Calculated properties

DFT (PBEsol) run on BaZrO3 (BZO) [#65], neutral Ba on the Zr site, in-plane strain: +0.8% biaxial, plane: (110), cell size: 30 atoms, μi = μi(pure element) (remark: doubtful: it includes the strain energy of another functional's geometry) finished: formation energy = 8.38 eV